{"formula": "rocksalt indium monoselenide", "sg": "Fm3̄m, #225", "case": "gadolinium at the indium position, sublattice concentration 1/16", "xc": "SCAN+rVV10", "remark": "doubtful: it includes the strain energy of another functional's geometry", "substitutional energy [eV]": -2.98}
{"formula": "Sr2CaLaIr", "sg": "P4/mmm", "case": "Au substituting for Ir, 1 in 6", "xc": "r²SCAN+rVV10", "remark": "doubtful: it includes the strain energy of another functional's geometry", "substitutional energy [eV]": -0.51}